{"formula": "bare monoclinic HfO2(-111)", "case": "surface Hf atom (bonded to 6 O, and to F of the adsorbate; 0.9 Å below the adsorbate-free surface's top heavy atom; one of 3 alike) beside reacted SF4 (split into F3S (on Hf and O) and F (on Hf)), coverage 0.76 per nm²", "xc": "PBEsol ΔSCF on r2SCAN+rVV10 geometries", "remark": "its lab check passed, but had no case like this; other products may be lower; less sure for a transition metal in a compound", "Hf 4f7/2 binding energy shift relative to the substrate peak [eV]": 0.13}